Relaxed structures from a DFT study of Y at the Σ5 (310)[001] symmetric tilt grain boundary in fcc Cu

They can include metastable forms and reference structures, such as a clean host or a free molecule. Learned potentials proposed many of the starting structures, and made any amorphous part.

A slab (Cu159Y), relaxed in r2SCAN with the first 24 atoms held:
160
Lattice="7.1513 5.6536 0 -7.1513 5.6536 0 0 0 35.08" pbc="T T F"
Cu -0.896 1.426 16.55
Cu -4.472 7.081 16.55
Cu -0.896 7.08 16.55
Cu 2.679 7.08 16.55
Cu -2.684 3.153 16.962
Cu 0.891 3.153 16.962
Cu -2.684 8.807 16.962
Cu 0.891 8.807 16.962
Cu 0.891 0.918 18.105
Cu -4.472 4.739 18.09
Cu -0.896 4.739 18.09
Cu 2.679 4.74 18.09
Cu -2.684 6.572 18.105
Cu 0.891 6.572 18.105
Cu 4.467 6.572 18.105
Cu -0.896 10.393 18.09
Cu -2.684 3.146 19.253
Cu 0.891 3.147 19.253
Cu -2.684 8.8 19.253
Cu 0.891 8.8 19.253
Cu -0.896 1.416 19.671
Cu -4.472 7.071 19.671
Cu -0.896 7.07 19.671
Cu 2.679 7.07 19.671
Y -2.68 6.833 6.325
Cu -4.592 4.721 6.44
Cu -0.77 4.722 6.443
Cu 2.62 4.861 6.493
Cu -0.825 10.516 6.492
Cu 0.957 0.875 6.962
Cu 0.837 6.527 6.965
Cu 4.473 6.49 6.986
Cu -0.878 2.509 7.48
Cu 2.671 8.162 7.479
Cu 2.547 2.655 7.568
Cu -0.752 8.308 7.567
Cu -2.681 4.224 7.9
Cu 4.474 4.191 7.948
Cu 0.859 4.274 8.102
Cu 0.935 9.929 8.103
Cu -4.412 5.994 8.575
Cu -0.946 5.995 8.577
Cu 2.682 5.964 8.636
Cu 6.262 5.964 8.634
Cu 0.87 2.005 9.219
Cu -2.68 7.686 9.152
Cu 0.923 7.66 9.22
Cu 4.473 7.666 9.178
Cu -4.44 3.707 9.741
Cu -0.921 3.709 9.741
Cu 2.687 3.722 9.793
Cu -0.894 9.375 9.792
Cu -6.241 5.395 10.327
Cu -2.68 5.392 10.27
Cu 0.882 5.396 10.327
Cu 4.472 5.385 10.306
Cu -0.903 1.43 10.89
Cu -4.458 7.089 10.867
Cu -0.9 7.089 10.868
Cu 2.697 7.083 10.89
Cu -2.68 3.131 11.452
Cu 0.886 3.133 11.457
Cu -2.68 8.783 11.464
Cu 0.905 8.785 11.457
Cu -4.457 4.827 12.014
Cu -0.905 4.828 12.013
Cu 2.685 4.83 12.033
Cu -0.894 10.483 12.033
Cu 0.9 0.865 12.573
Cu -2.681 6.513 12.564
Cu 0.89 6.518 12.574
Cu 4.471 6.513 12.585
Cu -0.896 2.563 13.148
Cu 2.681 2.562 13.141
Cu -0.893 8.216 13.141
Cu 2.685 8.217 13.149
Cu -2.683 4.261 13.722
Cu 0.888 4.263 13.719
Cu 4.468 4.261 13.728
Cu 0.898 9.916 13.718
Cu -4.468 5.955 14.283
Cu -0.898 5.955 14.283
Cu 2.676 5.955 14.289
Cu 6.26 5.955 14.288
Cu 0.893 1.977 14.822
Cu -2.684 7.629 14.82
Cu 0.891 7.631 14.822
Cu 4.468 7.63 14.826
Cu -4.471 3.719 15.406
Cu -0.897 3.719 15.406
Cu 2.678 3.717 15.403
Cu -0.894 9.37 15.403
Cu -6.257 5.379 16.007
Cu -2.684 5.38 16.008
Cu 0.89 5.379 16.007
Cu 4.468 5.379 16.007
Cu -6.26 5.373 20.2
Cu -2.685 5.373 20.2
Cu 0.891 5.373 20.2
Cu 4.467 5.373 20.2
Cu -4.472 3.712 20.802
Cu -0.897 3.713 20.802
Cu 2.679 3.713 20.801
Cu -0.896 9.367 20.802
Cu 0.893 1.97 21.393
Cu -2.683 7.624 21.393
Cu 0.893 7.624 21.393
Cu 4.468 7.623 21.393
Cu -4.47 5.945 21.931
Cu -0.894 5.945 21.931
Cu 2.682 5.945 21.932
Cu 6.257 5.945 21.931
Cu -2.682 4.256 22.488
Cu 0.894 4.256 22.488
Cu 4.47 4.256 22.488
Cu 0.894 9.909 22.488
Cu -0.893 2.56 23.067
Cu 2.682 2.56 23.067
Cu -0.893 8.214 23.067
Cu 2.682 8.214 23.067
Cu 0.894 0.86 23.637
Cu -2.682 6.513 23.637
Cu 0.894 6.513 23.637
Cu 4.47 6.513 23.637
Cu -4.47 4.822 24.195
Cu -0.894 4.822 24.195
Cu 2.681 4.822 24.195
Cu -0.894 10.476 24.195
Cu -2.682 3.127 24.762
Cu 0.894 3.127 24.762
Cu -2.682 8.781 24.762
Cu 0.894 8.781 24.762
Cu -0.893 1.441 25.333
Cu -4.469 7.095 25.332
Cu -0.893 7.095 25.332
Cu 2.683 7.094 25.333
Cu -6.257 5.412 25.892
Cu -2.681 5.412 25.892
Cu 0.894 5.412 25.892
Cu 4.47 5.412 25.891
Cu -4.468 3.712 26.442
Cu -0.892 3.712 26.441
Cu 2.683 3.712 26.442
Cu -0.892 9.366 26.441
Cu 0.897 1.958 27.066
Cu -2.679 7.611 27.066
Cu 0.897 7.611 27.066
Cu 4.473 7.611 27.067
Cu -4.467 5.944 27.605
Cu -0.892 5.944 27.606
Cu 2.684 5.944 27.606
Cu 6.26 5.944 27.606
Cu -2.679 4.256 28.079
Cu 0.897 4.256 28.078
Cu 4.472 4.256 28.078
Cu 0.897 9.91 28.079
Cu -0.892 2.604 28.58
Cu 2.685 2.603 28.58
Cu -0.891 8.257 28.58
Cu 2.684 8.257 28.58
